Simulation summary

## the reaction Mo(N(CH3)2)3* → Mo(N(CH3)2)2* + N(CH3)2* on Mo(321)
RPBE//rev-vdW-DF2 results
remark: the top lies below the separated reactants or products
activation barrier relative to the adsorbed reactant: -0.02 eV

## P at the Σ3 (112)[1-10] symmetric tilt grain boundary in fcc Rh, one solute atom per 0.71 nm²
r²SCAN results
remark: not checked against measurements
ΔE_seg,FS from substitutional bulk Rh, solute in as-cleaved position, negative if bound: -2.51 eV

## the reaction CH2N* → HCN* + H* on Ni(111)
harmonic transition-state theory on RPBE//rev-vdW-DF2 results
log10 of the rate constant of the forward reaction in s⁻¹ at 200 °C: 4.4
log10 of the rate constant of the forward reaction in s⁻¹ at 300 °C: 5.9
log10 of the rate constant of the forward reaction in s⁻¹ at 400 °C: 7.1
log10 of the reverse rate coefficient in s⁻¹ per surface site at 300 °C, for unit coverages of the reacting species: 5.0

## Mg and Ta co-doped wurtzite GaN (16.7% and 8.33% of cation sites, respectively), zero pressure, one Ga36Mg8Ta4N48 SQS, single-domain state
HSE results
remark: not checked against measurements
C11: 311 GPa
C12: 125 GPa
C13: 100 GPa
C33: 310 GPa
C44: 86 GPa

## amorphous In-Ga oxide (In:Ga = 1:5), O atom (bonded to 2 In and 2 Ga; 3.84 Å from the defect) at interstitial H (charge -1; as a hydroxyl; nearest metals Ga at 2.4 Å, Ga at 2.7 Å, In at 2.7 Å, Ga at 2.9 Å and Ga at 3.6 Å)
r²SCAN results
remark: not checked against measurements; a learned potential made the glass; metals trap two of the electrons, and in HSE06 such forms are almost never as stable as charge +1; includes a lasting rearrangement of the glass; without the cell's charged background, about 0.2 eV higher per unit of positive charge; with the core hole its sign may differ
initial-state O 1s core-level binding energy shift relative to the O average in the defect-free film: -0.09 eV
initial-state chemical shift of the O 1s XPS binding energy from the same atom's defect-free value: -0.11 eV

## gaseous NiMe, name: methylnickel
binary-encounter-Bethe (BEB) theory on Hartree-Fock orbitals with an ωB97M-V threshold results
remark: not checked against measurements; Hartree-Fock's electronic state may differ from DFT's
total ionization cross section at an incident electron energy of 10 eV: 0.310 Å²
total ionization cross section at an incident electron energy of 12 eV: 0.756 Å²
total ionization cross section at an incident electron energy of 15 eV: 1.50 Å²
total ionization cross section at an incident electron energy of 20 eV: 2.83 Å²
total ionization cross section at an incident electron energy of 30 eV: 4.62 Å²
total ionization cross section at an incident electron energy of 50 eV: 6.00 Å²

## α-GeSe in Pnma, As on Se's site
r²SCAN+rVV10 with HSE06 band edges results
remark: this method missed its lab check
highest stable charge state: 0.00 e
lower limit of the stable charge states: -1 e

## one In atom filling a monovacancy 4.4 Å beneath the W(110) surface
rev-vdW-DF2 results
h_In above the clean-surface top atomic plane: -4.41 Å
displacement Δr of In from its nominal lattice site: 0.01 Å
nearest In–W separation: 2.81 Å
In Bader charge: 0.09 e
maximum displacement of the host atoms: 0.09 Å

## gaseous Nb(NtBu), name: (tert-butylimido)niobium
binary-encounter-Bethe (BEB) theory on Hartree-Fock orbitals with an ωB97M-V threshold results
remark: not checked against measurements; Hartree-Fock's electronic state may differ from DFT's
peak electron-impact TICS: 19.1 Å²
incident electron energy at maximum ionization cross section: 68 eV

## C2H5/Ir(111), slab area 1.03 × 10⁻¹⁴ cm² per cell
r²SCAN+rVV10//rev-vdW-DF2 results
mean formation energy per adsorbate at 6.8 per nm², against CH4(g) and H2(g): 1.10 eV
mean formation energy per adsorbate at 7.8 per nm², against CH4(g) and H2(g): 1.29 eV
mean formation energy per adsorbate at 8.7 per nm², against CH4(g) and H2(g): 1.58 eV

## AlMe3 adsorbed on hydroxylated monoclinic HfO2(001), with 7.6 bridging OH per nm², coverage 0.95 per nm², intact
HSE06-D3//r²SCAN+rVV10 results
remark: not checked against measurements
adsorption energy referenced to ½ (AlMe3)2: -1.38 eV

## *Al(C2H5)Cl2 → *Al(C2H5)Cl + *Cl on theta-CuAl2(001) (Al-terminated)
rev-vdW-DF2 results
remark: this method missed its lab check
activation barrier relative to the adsorbed reactant: 0.28 eV
saddle-point energy with respect to the gaseous reactant: -1.41 eV